monoclinic HfO2, F-vacancy pair (FO–VO), charge -2, spin 1/2, on the O site with 4 Hf at a mean 2.20 Å and the O site with 3 Hf at a mean 2.08 Å, about C1 symmetry, nucleus: F with 3 Hf at 2.11 to 2.25 Å, part of the defect, 3.77 Å from the atom with the most spin / DD-PBE0 on HSE06 geometries / isotropic ¹⁹F hyperfine coupling a 3.53 MHz / axial ¹⁹F hyperfine coupling b (A∥ = a + 2b) -1.55 MHz / net spin on the atom (in its Voronoi cell) 0.000 electrons
a-InGaZnO (In:Ga:Zn = 1:4:1), In atom (neighbours O at 2.06, 2.11, 2.14, 2.19, 2.23 and 2.49 Å; nearest metal Ga at 3.07 Å; 3.96 Å from the defect) at an O vacancy (charge +1; the missing O was bonded to 2 Ga; nearest metals Ga at 1.9 Å, Ga at 2.4 Å, Zn at 2.7 Å, Ga at 2.9 Å and Zn at 3.0 Å) / LAK on r2SCAN geometries (remark: not checked against measurements; a learned potential made the glass; the isotropic part lacks core polarization; this form is never the stable one in HSE06) / isotropic ¹¹⁵In hyperfine coupling 72.1 MHz / principal ¹¹⁵In hyperfine value (smallest in size) 70.8 MHz / principal ¹¹⁵In hyperfine value (middle in size) 71.0 MHz / principal ¹¹⁵In hyperfine value (largest in size) 74.3 MHz
gas-phase reaction SiHClBr2⁻ → SiHClBr⁻ + Br / ωB97M-V//ωB97X-D3(BJ) (remark: not checked against measurements) / dissociation energy at 0 K 2.20 eV
one NH3 molecule on free-standing nanoporous graphene (one C6 ring removed, 6 edge atoms each passivated by one H), activated complex for permeation / r2SCAN+rVV10 / distance of its centre of mass from the sheet's mid-plane 0.12 Å / lateral distance of its centre of mass from the defect's centre 0.04 Å / acute angle between the line from the molecule's N to the mean of its H and the sheet's normal 52 degrees / Bader charge of the molecule 0.03 e / shortest distance from the molecule's N to the sheet's H 1.85 Å / shortest distance from the molecule's H to the sheet's H 1.48 Å
I in place of one Ni atom in the top plane of the ferromagnetic Ni(111) surface, I relaxes off the site / r2SCAN+rVV10 on rescaled rev-vdW-DF2 geometries (remark: the same calculation in rev-vdW-DF2 missed its lab check on pure metals) / substitution energy (I taken from gaseous HI minus ½ H2, Ni returned to ferromagnetic solid Ni) -1.25 eV / segregation energy (from the like site 4.0 Å deep, negative if this site is favored) -3.94 eV
m-ZrO2 (101) slab in vacuum (P21/c, 12 cation layers), before adsorption / r2SCAN+rVV10 (remark: not checked against measurements; the k-mesh can miss a band edge) / ionisation energy (mean of both faces) 6.21 eV / electron affinity (mean of both faces) 1.94 eV / computed band gap (counting any surface states) 4.27 eV
Al2O3 on Ga-terminated GaAs(001), O atom (bonded to 3 Al at 1.81 to 1.90 Å; 5.2 Å into the amorphous Al2O3 from the interface) in a stack / PBEsol ΔSCF on HSE06 geometries (remark: atoms' shifts narrowly missed their lab check; one small model of the interface) / core-level O 1s binding-energy shift (relative to the mean line inside the amorphous Al2O3) -0.50 eV / initial-state part of the O 1s shift (relative to the mean line inside the amorphous Al2O3) -0.38 eV / final-state (screening) part of the O 1s shift (relative to the mean line inside the amorphous Al2O3) -0.12 eV
bare CoSi2(111), ending in a Si-Co-Si trilayer, surface Si atom (bonded to 3 Co and 2 Si, and to Al of the adsorbate; level with the adsorbate-free surface's top heavy atom; one of 3 alike) beside reacted AlMe3 (split into CH3Al (on Co and Si) and 2 × CH3 (on Si)), coverage 0.91 per nm² / PBEsol ΔSCF on r2SCAN+rVV10 geometries (remark: its lab check passed, but had no case like this; other products may be lower) / core-level Si 2p3/2 binding energy (from the Fermi level, calibrated to one measured line) 98.96 eV / core-level Si 2p3/2 binding-energy shift (relative to the substrate's own line) -0.62 eV